one carbon atom introduced into the amorphous Mo2C structure (in one cell, at the highest saddle of the easiest endless path, with nearby atoms C 1.41, Mo 2.02, Mo 2.11, Mo 2.22, Mo 2.32, Mo 2.46 Å away) was studied in r²SCAN (remark: a learned potential made the glass; no mode is imaginary here, as the unstable one also moves the host), where its vibrational frequency of C in the fixed host (lowest of three modes) equals 361 cm⁻¹, its vibrational frequency of C in the fixed host (middle of three modes) equals 573 cm⁻¹ and its vibrational frequency of C in the fixed host (highest of three modes) equals 986 cm⁻¹.